DFT results

compound, space group, system, functional, remark, result, experimental value
As2S5, #15, -, PBEsol0, -, theoretical maximum gap around the Fermi energy 2.819 eV; theoretical occupied-unoccupied gap 2.819 eV, As2S5 (amorphous): optical gap 2.2 eV (optical absorption edge)
Rb3NiO2, #136, -, r2SCAN+rVV10, -, theoretical maximum gap around the Fermi energy 0.721 eV; theoretical occupied-unoccupied gap 0.721 eV, -
BaAl2Ti2O8, P-3, -, HLE16, -, theoretical maximum gap around the Fermi energy 4.421 eV; theoretical occupied-unoccupied gap 4.421 eV, -
LaTlSeTe, #160, "S replacing Te (S_Te), 25% S substitution", optB88-vdW, -, theoretical maximum gap around the Fermi energy 1.400 eV; theoretical occupied-unoccupied gap 1.400 eV, -
antifluorite Mg2Ge, Fm-3m, "S substituting for Ge, 6.25% S", r²SCAN, -, theoretical maximum gap around the Fermi energy 0.323 eV; theoretical occupied-unoccupied gap 0.000 eV, "undoped Mg2Ge (antifluorite, Fm-3m): band gap 0.54 eV (298 K)"
CdZn7S6Te2, Cm, "Sb substituting for Te (next to 1 Cd and 3 Zn), 1 in 4", HSE06, -, theoretical maximum gap around the Fermi energy 0.860 eV; theoretical occupied-unoccupied gap 0.000 eV, -
Tl6SI4, #128, "Cl replacing I (Cl_I), 1 out of 16", CAM-B3LYP, -, theoretical maximum gap around the Fermi energy 4.763 eV; theoretical occupied-unoccupied gap 4.763 eV, undoped Tl6SI4 (P4/mnc): band gap 2.04 eV (direct)
ordered Sn0.25Ge0.75Se0.25Te0.75, #160, "neutral Ge vacancy (V_Ge) (site 3 of 3), 32-atom supercell", HSE06, -, theoretical maximum gap around the Fermi energy 0.615 eV; theoretical occupied-unoccupied gap 0.000 eV, -
alpha-P3N5, #15, "S replacing N (S_N) (site 3 of 3), 1 out of 30", HSE06, -, theoretical maximum gap around the Fermi energy 2.051 eV; theoretical occupied-unoccupied gap 1.328 eV; total spin moment m_s of the cell 1 μ_B; maximum local spin moment 0.141 μ_B, "P3N5 (amorphous): optical gap 5.1 eV (film, approximate value)"
ScAlO3 perovskite, Pnma, "Hf substituting for Al, 1 in 8", HISS, -, theoretical maximum gap around the Fermi energy 5.559 eV; theoretical occupied-unoccupied gap 1.297 eV; total spin moment m_s of the cell 1 μ_B, -
Ga4GeSiO10, P-1, "neutral Ga vacancy (site 1 of 2), 32-atom cell", M06-SX, "doubtful: the cell, or its vacuum, may be too small for this result", theoretical maximum gap around the Fermi energy 1.965 eV; theoretical occupied-unoccupied gap 1.965 eV, -
MgAg2TiSe4, #82, "neutral Ti-on-Mg antisite defect (Ti_Mg), 32-atom supercell", PBE0, doubtful, theoretical maximum gap around the Fermi energy 1.575 eV, -
MgCu2SiSTe3, #8, -, HISS, -, theoretical maximum gap around the Fermi energy 2.176 eV; theoretical occupied-unoccupied gap 2.176 eV, -
TlBC4N4, C2/c, "Si substituting for C, 1 in 16", r²SCAN, -, theoretical maximum gap around the Fermi energy 2.232 eV; theoretical occupied-unoccupied gap 2.232 eV, -
Hg4S2SeTe, I-42m, "neutral Te vacancy, 32-atom cell", GW (G0W0 from r2SCAN), doubtful, theoretical maximum gap around the Fermi energy 0.437 eV; theoretical occupied-unoccupied gap 0.437 eV, -
2H-SnS2, -, "Si replacing Sn (Si_Sn), 16.7% Si substitution", TPSSh, -, theoretical maximum gap around the Fermi energy 1.990 eV; theoretical occupied-unoccupied gap 1.990 eV, "SnS2 (P-3m1): band gap 2.28 eV (single crystal, p-type, halogen-free vapor transport, 5% excess sulfur)"